Calculated properties

hydroxylated α-cristobalite SiO₂(101) (single silanols, 4.9 OH/nm²), reaction O-Zr(C5H5)(NMe2)2* + H2 → O-ZrH(C5H5)(NMe2)* + HNMe2 (co-reactant's ligand exchange; following O-H* + ZrCp(NMe2)3 → O-Zr(C5H5)(NMe2)2* + HNMe2; the grafted Zr is bonded to one O of the surface), A_cell = 1.63 nm² / HSE06-D3(BJ)//r2SCAN+rVV10 with a ωB97M-V cluster correction (remark: not checked against measurements) / binding energy of the reactant to the surface (negative if bound): -0.10 eV